DFT results

MoP₄ [#15], (010) face, top layer 2 P, then Mo and, on the other side, top layer 2 P, then 2 P by r²SCAN => mean surface energy 1.34 J/m², mean tensile surface stress averaged over directions -0.2 N/m
Hf₄BN₃ [#221], (100) face, top layer Hf₂N₂, then Hf₂BN and, on the other side, top layer Hf₂BN, then Hf₂N₂ by r²SCAN => mean surface energy 1.68 J/m², mean tensile surface stress averaged over directions 3.6 N/m
La₃Y₂Mg₃ [#71], (001) face, top layer LaMg, then Mg and, on the other side, top layer Mg, then La by r²SCAN => mean surface energy 0.78 J/m², mean tensile surface stress averaged over directions 0.2 N/m
CuMnCrO4 [Imma], (011) surface, ending in Mn over Cu and, on the other side, ending in Cu over 3 O by r²SCAN => mean surface energy 1.44 J/m², mean tensile surface stress averaged over directions -0.8 N/m
Cr₃PdN [#115], (001) face, top layer Cr, then N and, on the other side, top layer CrPd, then Cr by r²SCAN => mean surface energy 1.75 J/m², mean tensile surface stress averaged over directions 1.4 N/m
Ba6Os2ON6 [R-3], (01-12) surface, ending in 2 Ba over O and, on the other side, ending in 2 N over Ba2Os2N2 by r²SCAN => mean surface energy 0.69 J/m², mean tensile surface stress averaged over directions 0.0 N/m
Sc₂CrB₆ [#55], (110) face, top layer B, then a half layer of B and ScCrB and, on the other side, top layer Sc, then B, a half layer of B, B and Sc by r²SCAN => mean surface energy 3.45 J/m², mean tensile surface stress averaged over directions 1.7 N/m
SrCu2Ge2 [I4/mmm], (001) surface, ending in Ge over 2 Cu and, on the other side, ending in Sr over Ge by r²SCAN => mean surface energy 1.14 J/m², mean tensile surface stress averaged over directions -0.1 N/m
Mg₁₃Al₁₄ [#229], (100) face, top layer Mg₅Al₄, then 4 Mg and, on the other side, top layer 4 Mg, then 4 Al by r²SCAN => mean surface energy 0.84 J/m², mean tensile surface stress averaged over directions 0.9 N/m
AgCuHgSnS₄ [#82], (001) face, top layer a half layer of AgCu, then 2 S by r²SCAN => mean surface energy 0.44 J/m², mean tensile surface stress averaged over directions -0.2 N/m
SrRu₂SiP [#107], (001) face, top layer P, then 2 Ru and, on the other side, top layer Sr, then Si by r²SCAN => mean surface energy 1.03 J/m², mean tensile surface stress averaged over directions 0.1 N/m
CuBe₂GaSe₄ [#121], (110) face, top layer CuGaSe₂, then Be₂Se₂ and, on the other side, top layer Be₂Se₂, then CuGaSe₂ by r²SCAN => mean surface energy 0.48 J/m², filled surface states above valence top 0.15 eV, mean tensile surface stress averaged over directions 0.4 N/m
Ti6ZnBi [Pm-3], (111) surface, ending in Zn over 3 Ti and, on the other side, ending in 3 Ti over Bi by r²SCAN => mean surface energy 1.60 J/m², mean tensile surface stress averaged over directions 0.3 N/m
PdSi₂ [#64], (100) face, top layer 2 Si, then Pd and, on the other side, top layer Pd, then 2 Si by r²SCAN => mean surface energy 1.12 J/m², mean tensile surface stress averaged over directions 0.6 N/m
Ag₂HgSnTe₂Se₂ [#42], (001) face, top layer a half layer of Ag, then 2 Se and, on the other side, top layer a half layer of Ag, then 2 Te by r²SCAN+rVV10 => mean surface energy 0.33 J/m², mean tensile surface stress averaged over directions 0.1 N/m
L21 PrAu₂In, (111) face, top layer In, then Au and, on the other side, top layer Au, then Pr by r²SCAN => mean surface energy 1.00 J/m², mean tensile surface stress averaged over directions 1.3 N/m
Bi4CoAl7O18 [P2], (100) surface, ending in Bi over AlO4 and, on the other side, ending in Bi over AlO2 by r²SCAN+U => mean surface energy 1.20 J/m², filled surface states above valence top 0.78 eV, mean tensile surface stress averaged over directions 0.3 N/m
TaW2Mo [Immm], (101) surface, ending in Mo over W and, on the other side, ending in W over Ta by r²SCAN => mean surface energy 3.78 J/m², mean tensile surface stress averaged over directions 3.7 N/m
AgGaSeS [Cc], (11-1) surface, ending in S over Ga and, on the other side, ending in Ag over S by r²SCAN => mean surface energy 0.43 J/m², mean tensile surface stress averaged over directions -0.2 N/m
WBe₁₂ [#139], (100) face, top layer Be, then Be and 4 Be and, on the other side, top layer WBe₄, then Be by r²SCAN => mean surface energy 2.47 J/m², mean tensile surface stress averaged over directions 1.5 N/m
auricupride (Cu₃Au), (110) face, top layer CuAu, then 2 Cu and, on the other side, top layer 2 Cu, then CuAu by r²SCAN => mean surface energy 1.57 J/m², mean tensile surface stress averaged over directions 1.5 N/m
TiRu₇O₁₆ [#71], (001) face, top layer TiRuO₄, then Ru₂O₄ and, on the other side, top layer Ru₂O₄, then Ru₂O₄ and Ru₂O₄ by r²SCAN => mean surface energy 1.93 J/m², mean tensile surface stress averaged over directions -0.5 N/m
Sr₆Ga₅N [#167], (0001) face, top layer 3 Ga, then 3 Sr and, on the other side, top layer 3 Sr, then Ga by r²SCAN => mean surface energy 1.03 J/m², mean tensile surface stress averaged over directions -0.3 N/m
SrAg5 [P6/mmm], (10-10) surface, ending in half a plane of Ag over 2 Ag and, on the other side, ending in half a plane of Ag over SrAg by r²SCAN => mean surface energy 0.87 J/m², mean tensile surface stress averaged over directions 0.5 N/m